Simulation summary

At the PBE0-D3(BJ)//ωB97X-D3(BJ) level, gaseous CuO2 (name: copper dioxide) (remark: the doublet is spin-contaminated, so the true gap may differ much; a ground state's spin is unsure) shows an electronic energy of the doublet relative to the quartet of 0.08 eV. At the ωB97M-V//ωB97X-D3(BJ) level, the gas-phase dissociation SnMe(NH2) → Sn(NH2) + CH3 (remark: not checked against measurements) shows a bond dissociation energy at 0 K of 2.47 eV. According to HSE06 ΔSCF on r²SCAN+rVV10 geometries, a C atom (in C4F4; bonded to 2 F and C, and to O of the surface) of reacted hexafluorobutadiene (split into C4F4 (on O and Zr) and 2 × F (on Zr)) on bare (-111) surface of monoclinic ZrO2 (coverage 0.75 per nm²) (remark: its lab check passed, but had no case like this; other products may be lower) has a core-level C 1s binding energy (from the vacuum level of the adsorbate-free surface, calibrated to one measured line) of 296.40 eV. At the LDA level, Be-substituted wurtzite Al0.67Sc0.33N, 6.25% on cation sites, with 2.08% of N sites vacant to compensate (stress-free, one quasi-random Al29Sc16Be3N47 cell, single domain) (remark: the same calculation in r2SCAN+rVV10 missed its lab check) shows a piezoelectric constant d33 of 33.2 pm/V, a piezoelectric constant d31 of -11.7 pm/V, a piezoelectric constant d15 of -3.0 pm/V and a piezoelectric constant d33,f of a clamped film (along c) of 16.14 pm/V.